Calculated properties

| Crystal | Space group | Method | Remark | Highest phonon wavenumber at q = 0 (without LO–TO splitting) [cm⁻¹] |
|---|---|---|---|---|
| trigonal Ti4CAs2N | P-3m1, no. 164 | DFT (PBEsol) | without LO-TO splitting | 611 |